At the r2SCAN+D3(BJ)-ATM level, a (1 0 0)-oriented surface of As4BeGe2Zn [I-4, No. 82] (film 11.0 angstroms in thickness) shows an electron affinity of 4.34 eV. According to DFT (PBEsol), a (1 0 0)-oriented surface of Br5Cs2FRe [I4mm, No. 107] (film 3.7 angstroms in thickness) (remark: not the ground state) has an electron affinity of 4.15 eV. According to SCAN+rVV10, a (0 0 1)-oriented surface of Cs3FH2 [Immm, No. 71] (film 6.5 angstroms in thickness) has an electron affinity of 0.71 eV. At the DFT-LDA level, an isolated sheet of I6Li2Te shows an electron affinity of 4.48 eV. At the HSE06 hybrid DFT level, a (11-20)-oriented surface of AsB3P2 [P3m1, No. 156] (film 8.1 angstroms in thickness) shows an electron affinity of 4.72 eV. At the TPSS level, the (11-20) surface of Li2SrSe2 [P-3m1] (10.7 Å film) shows an electron affinity of 1.90 eV. At the DFT (PBEsol) level, a (1 0 0)-oriented surface of ordered In0.2Ga0.8As0.2Sb0.8 [Imm2, No. 44] (film 8.7 angstroms in thickness) shows an electron affinity of 4.01 eV. At the HSE06 hybrid DFT level, a (1 0 0)-oriented surface of ordered CdSn0.5Ge0.5As2 [I-42m, No. 121] (film 14.7 angstroms in thickness) shows an electron affinity of 4.78 eV. According to DFT (PBEsol), a (0 1 0)-oriented surface of double perovskite InNbO6Sr2 [P2_1/c, No. 14] (film 8.6 angstroms in thickness) has an electron affinity of 3.40 eV. According to PBEsol+SOC, a (1 0 0)-oriented surface of AlGdO3 perovskite [Pnma, No. 62] (film 5.3 angstroms in thickness) has an electron affinity of 2.84 eV. At the HSE06 hybrid DFT level, the (11-20) surface of Ca3N2 [P-3m1] (7.7 Å film) shows an electron affinity of 1.85 eV. At the HSE03 level, the (11-20) surface of ZnHfN2 [R-3m] (13.2 Å film) shows an electron affinity of 2.49 eV. At the TASK level, a (11-20)-oriented surface of ordered Na0.5Li0.5BeAs [P-3m1, No. 164] (film 5.7 angstroms in thickness) shows an electron affinity of 2.33 eV. According to DFT-LDA, an isolated sheet of antimonselite (Sb2Se3) (1L) has an electron affinity of 4.51 eV. In the lab, Sb2Se3 (Pnma) shows an electron affinity of 4.15 eV. At the r2SCAN+D3(BJ) level, an isolated sheet of Sb5ScSe6Te3 [Cm, No. 8] (1L) (remark: doubtful) shows an electron affinity of 3.77 eV. According to DFT-LDA, a (1 1 0)-oriented surface of Ga2SeSi [I-42d, No. 122] (film 8.0 angstroms in thickness) has an electron affinity of 4.32 eV. At the mTASK level, an isolated sheet of Hf2S3Se3Zr [P31m, No. 157] (1L) (remark: doubtful) shows an electron affinity of 4.55 eV. At the DFT (PBEsol) level, a (0 1 0)-oriented surface of LaO6ScY2 [Cm, No. 8] (film 5.6 angstroms in thickness) shows an electron affinity of 1.46 eV. According to r2SCAN meta-GGA, a (0 1 0)-oriented surface of Pb3S5Zn2 [C2/m, No. 12] (film 6.1 angstroms in thickness) has an electron affinity of 4.17 eV. According to DFT (PBEsol), the (100) surface of HgZnTe2 [Pmn21] (4.4 Å film) has an electron affinity of 3.52 eV. At the DFT (PBEsol) level, a (0 0 1)-oriented surface of InPoRb [Cmcm, No. 63] (film 11.0 angstroms in thickness) shows an electron affinity of 2.90 eV. According to r2SCAN meta-GGA, a (0 1 0)-oriented surface of AuBaScSe3 [P2_1/m, No. 11] (film 6.1 angstroms in thickness) has an electron affinity of 3.40 eV. At the DFT (PBEsol) level, the (11-20) surface of Sr3SSe2 [P-3m1] (10.8 Å film) shows an electron affinity of 2.32 eV. According to r2SCAN meta-GGA, the (001) surface of LiFeSn2O6 [C2/c] (11.0 Å film) (remark: not the ground state) has an electron affinity of 5.58 eV.